When Ba1 H1 N1 Sr1 (space group R3m) is calculated with DD-r²SCANH with spin-orbit coupling, the excess of the least direct gap over the band gap by DD-r2SCANH is 0.10 eV.